Formula, Space group, System, Method, Remark, Rigid ΔW_sep per Sb atom (doped minus pure crystal) [eV], Rigid-block cohesive strength estimated at the separation of maximum traction in PBEsol [GPa], "Relative change in maximum cleavage stress compared with the pristine crystal, estimated at the PBEsol peak-stress separation [%]"
cubic Fe, "Im-3m, No. 229", "(110) cleavage through a layer of substitutional Sb on Fe sites, Γ_Sb = 4.55 nm⁻² (1 per 4 primitive 2D cells), cell charge q = 0, cleaved between atomic planes spaced by 1.97 Å", r2SCAN+rVV10 on rescaled PBEsol geometries, not checked against measurements, -1.60, 29.7, -15.0